{"compound": "single W adatom on the Ru_0.75Zn_0.25 top layer of Ru(0001)", "method": "PBEsol", "remark": "the added element's arrangement is assumed", "distance to the closest Ru atom at the energetically most favorable site [Å]": 2.33, "adatom height at the lowest-energy site, relative to the outermost atom of the clean surface [Å]": 1.42, "Bader charge at the lowest-energy site [e]": 0.46, "absolute value of the Hirshfeld-projected spin moment on the adatom, most stable site [μB]": 0.00}
{"compound": "Mo/Ru(2 ML)/Pt(111) (single adatom, pseudomorphic film)", "method": "r2SCAN+rVV10", "remark": "the added element's arrangement is assumed", "closest Ru separation at the diffusion saddle point (lowest-barrier hop) [Å]": 2.27, "adatom height at the transition state of the easiest hop, relative to the clean surface's outermost atom [Å]": 1.52, "Bader charge at the transition state for the most favourable hop [e]": 0.51, "absolute Hirshfeld spin moment of the adatom at the saddle point of the easiest hop [μB]": 0.00}